Computed values

Formula  Space group  Theory  Result
VRh₅Ga₄  Cmmm, no. 65  r2SCAN  first-neighbor distance r(Rh–Ga) 2.55 Å; first-neighbor distance r(V–Rh) 2.66 Å
Ni14GaAl  P4/mmm  r2SCAN  d_NN(Ni–Ni) 2.45 Å; first-neighbor distance r(Ni–Al) 2.48 Å; first-neighbor distance r(Ni–Ga) 2.48 Å
Au2InGa2  P63/mmc  r2SCAN  first-neighbor distance r(Au–Ga) 2.62 Å; first-neighbor distance r(Au–In) 2.84 Å
Mg₃NbPt₁₂  P4/mmm, no. 123  r2SCAN  first-neighbor distance r(Mg–Pt) 2.75 Å; first-neighbor distance r(Nb–Pt) 2.77 Å; d_NN(Pt–Pt) 2.77 Å
Ba₂Au₄AlSi₃  P-4m2, no. 115  r2SCAN  first-neighbor distance r(Au–Al) 2.61 Å; first-neighbor distance r(Au–Si) 2.61 Å; first-neighbor distance r(Ba–Si) 3.43 Å
TaSe3  P21/m  r2SCAN+rVV10  d_NN(Se–Se) 2.61 Å; first-neighbor distance r(Ta–Se) 2.62 Å
β-RbSmMo₂O₈  -  r2SCAN  first-neighbor distance r(Mo–O) 1.72 Å; first-neighbor distance r(Sm–O) 2.34 Å; first-neighbor distance r(Rb–O) 2.85 Å
LaAu₂Al₂  I4/mmm, no. 139  r2SCAN  first-neighbor distance r(Au–Al) 2.58 Å; first-neighbor distance r(La–Au) 3.37 Å
Zr₆IrPd  I4/mmm, no. 139  r2SCAN  first-neighbor distance r(Zr–Ir) 2.86 Å; first-neighbor distance r(Zr–Pd) 2.86 Å; d_NN(Zr–Zr) 3.13 Å
manganese metatitanate  C2/m, no. 12  r2SCAN+U  first-neighbor distance r(Ti–O) 1.82 Å; first-neighbor distance r(Mn–O) 2.13 Å
Na₂PTe₃  C2/m, no. 12  r2SCAN+rVV10  d_NN(P–P) 2.33 Å; first-neighbor distance r(P–Te) 2.43 Å; first-neighbor distance r(Na–Te) 3.15 Å
KPaNb2O8  P-3m1  r2SCAN  first-neighbor distance r(Nb–O) 1.75 Å; first-neighbor distance r(Pa–O) 2.17 Å; first-neighbor distance r(K–O) 2.89 Å
KMg₃In₂  Immm, no. 71  r2SCAN  first-neighbor distance r(Mg–In) 2.90 Å; d_NN(K–K) 3.39 Å
LiAg₅Cl₈  I-4, no. 82  r2SCAN  first-neighbor distance r(Li–Cl) 2.43 Å; first-neighbor distance r(Ag–Cl) 2.54 Å
CuMg₁₄ZnO₁₆  P4/mmm, no. 123  r2SCAN  first-neighbor distance r(Mg–O) 2.08 Å; first-neighbor distance r(Cu–O) 2.10 Å; first-neighbor distance r(Zn–O) 2.10 Å
BiPoBr  P3m1, no. 156  r2SCAN+rVV10  first-neighbor distance r(Bi–Po) 3.09 Å; first-neighbor distance r(Bi–Br) 3.15 Å
Mg₆AgIn₃  P2₁/m, no. 11  r2SCAN  first-neighbor distance r(Mg–Ag) 2.94 Å; d_NN(Mg–Mg) 3.03 Å; first-neighbor distance r(Mg–In) 3.08 Å
K₂ThO₃  C2/m, no. 12  r2SCAN  first-neighbor distance r(Th–O) 2.34 Å; first-neighbor distance r(K–O) 2.65 Å
Tb₁₀B₂Br₁₅  P-1, no. 2  r2SCAN+rVV10  first-neighbor distance r(Tb–B) 2.48 Å; first-neighbor distance r(Tb–Br) 2.83 Å
LaY₂ScS₄  P2/m, no. 10  r2SCAN  first-neighbor distance r(Y–S) 2.71 Å; first-neighbor distance r(Sc–S) 2.72 Å; first-neighbor distance r(La–S) 2.85 Å
Rb₂Pu(PO₄)₂  P-3, no. 147  r2SCAN  first-neighbor distance r(P–O) 1.51 Å; first-neighbor distance r(Pu–O) 2.24 Å; first-neighbor distance r(Rb–O) 2.82 Å
HoRh  Pm-3m, no. 221  r2SCAN  first-neighbor distance r(Ho–Rh) 2.93 Å
C₄H₈N₂OS  P2₁/c, no. 14  r2SCAN+rVV10  first-neighbor distance r(H–N) 1.01 Å; first-neighbor distance r(C–H) 1.09 Å; first-neighbor distance r(C–O) 1.23 Å; first-neighbor distance r(C–N) 1.32 Å; first-neighbor distance r(C–S) 1.68 Å
Ba₁₂Pd₆In  Im-3, no. 204  r2SCAN  d_NN(Pd–Pd) 2.74 Å; first-neighbor distance r(Ba–Pd) 3.16 Å; first-neighbor distance r(Ba–In) 4.14 Å
PbFePuO₆  P-31c, no. 163  r2SCAN+U  first-neighbor distance r(Pu–O) 2.01 Å; first-neighbor distance r(Fe–O) 2.03 Å; first-neighbor distance r(Pb–O) 2.53 Å
La₆YSe₈  Fm-3m, no. 225  r2SCAN+rVV10  first-neighbor distance r(Y–Se) 2.91 Å; first-neighbor distance r(La–Se) 3.02 Å
InAlP2S8  P222  r2SCAN+rVV10  first-neighbor distance r(P–S) 2.06 Å; first-neighbor distance r(Al–S) 2.25 Å; first-neighbor distance r(In–S) 2.46 Å
Nb₆Mo₅Mn  Immm, no. 71  r2SCAN  first-neighbor distance r(Nb–Mo) 2.75 Å; first-neighbor distance r(Nb–Mn) 2.79 Å
Ba₂Ag₃Te₄  Cmce, no. 64  r2SCAN+rVV10  first-neighbor distance r(Ag–Te) 2.82 Å; first-neighbor distance r(Ba–Te) 3.43 Å
Ag₃(AsO₄)₂  P1, no. 1  r2SCAN  first-neighbor distance r(As–O) 1.65 Å; first-neighbor distance r(Ag–O) 2.10 Å
Zr3RuIr2  Cmmm  r2SCAN  first-neighbor distance r(Zr–Ir) 2.84 Å; first-neighbor distance r(Zr–Ru) 2.84 Å
Na2MnSe2S  C2/m  r2SCAN  first-neighbor distance r(Mn–S) 2.39 Å; first-neighbor distance r(Mn–Se) 2.52 Å; first-neighbor distance r(Na–S) 2.75 Å; first-neighbor distance r(Na–Se) 2.84 Å